Compound & Case & Method & Remark & Average effective coordination number of Ge & Mean Ge–ligand bond length [angstrom] & Average Bader charge on the germanium atoms [e] & Change in bond vectors far from the dopant atoms (mean) [angstrom] \\
\hline
free-standing rutile (P42/mnm) TiO2(110) slab with 6 cation layers & 2x1 cell, bare film, Ge-doped at 1 Ti sites, cell area 38 Å², dopants at the surface cation sites & r2SCAN+rVV10 & not checked against measurements & 4.9 & 1.862 & 2.47 & 0.00 \\